At the r²SCAN+rVV10 level, the band of the wag of CH2 bonded to C and Si (one mode per cell) at the reacting site after the step O-H* + O-Si(nPr)Cl2* → (O)2Si(nPr)Cl* + HCl (earlier: Si(nPr)Cl3 binds at O-H and loses Cl as HCl) on a-SiO<sub>2</sub> terminated by OH at an areal density of 4.1 nm⁻² (cell area 1.5 nm²) (remark: such values missed their lab check in r2SCAN+rVV10; one small patch, and a learned potential made the glass; the product may have lower forms) shows a harmonic wavenumber of 1231 cm-1. At the PBEsol at r²SCAN's lattice level, interstitial H next to interstitial H in rhombohedral LaAlO3 [R-3c] (charge 0, Ci symmetry, local vibrational mode: the 3rd highest of 5, mainly a rattling of the whole H2 molecule) shows a harmonic wavenumber of 1381 cm-1.